Zr4V5 (I4/mmm), no spin by PBEsol → density of states within about 0.4 eV of the Fermi energy 1.548 states/eV per atom, total energy referenced to the ferromagnetically initialised calculation 0.30 meV per V atom
Co5CuIn6 (Cmmm) by BLYP → density of states within about 0.4 eV of the Fermi energy 0.708 states/eV per atom, spin polarization near the Fermi level -14.69 %, max. atomic spin moment m<sub>s</sub> 0.633 Bohr magnetons
orthorhombic LaO<sub>3</sub>Ti (Pnma, orthorhombic), sheared by +2.25% between the [010] and [001] axes by r²SCAN → density of states within about 0.4 eV of the Fermi energy 0.479 states/eV per atom, strain-induced change in total energy 1.452 meV per atom, shear stress τ 1.683 GPa
monoclinic GaIn<sub>2</sub>Sb<sub>3</sub> (C2/m, monoclinic), ordered variant in C2/m by r²SCAN → density of states within about 0.4 eV of the Fermi energy 0.547 states/eV per atom, ΔE vs. Immm order -4.962 meV per atom
monoclinic Al<sub>2</sub>CoCu<sub>6</sub>Ru<sub>3</sub> (Cm, monoclinic) by HSE03 → density of states within about 0.4 eV of the Fermi energy 0.382 states/eV per atom, spin polarization near the Fermi level -15.46 %, max. atomic spin moment m<sub>s</sub> 2.229 Bohr magnetons
orthorhombic Bi<sub>3</sub>Pd<sub>8</sub>SbSr<sub>4</sub> (Fmm2, orthorhombic), (010)-plane biaxial strain: -1.5% by r²SCAN → density of states within about 0.4 eV of the Fermi energy 0.443 states/eV per atom, strain-induced change in total energy 3.308 meV per atom, average in-plane stress (σ<sub>xx</sub> + σ<sub>yy</sub>)/2 (tensile > 0) -1.476 GPa
trigonal Al<sub>2</sub>Co<sub>8</sub>MoTa (P3m1, trigonal) by LDA → density of states within about 0.4 eV of the Fermi energy 1.337 states/eV per atom, spin polarization near the Fermi level -4.51 %, max. atomic spin moment m<sub>s</sub> 0.495 Bohr magnetons
tetragonal Ba<sub>6</sub>Bi<sub>3</sub>N<sub>2</sub> (I4/mmm, tetragonal), [110] axis strained uniaxially by +1% by HSE06 (remark: doubtful: it relaxed to a cell whose proportions differ from the given one's by over 8%) → density of states within about 0.4 eV of the Fermi energy 0.564 states/eV per atom, strain-induced change in total energy 0.339 meV per atom, σ<sub>uniaxial</sub> (tensile > 0) 0.401 GPa